Calculated properties

crystal	symmetry	case	theory	energy difference ΔE with respect to the unstrained lattice [meV per atom]	average in-plane normal stress (+ tensile, − compressive) [GPa]
Ga2AsBr	R3m, No. 160	under biaxial strain of +0.5% in the (0001) plane	rev-vdW-DF2	0.251	0.380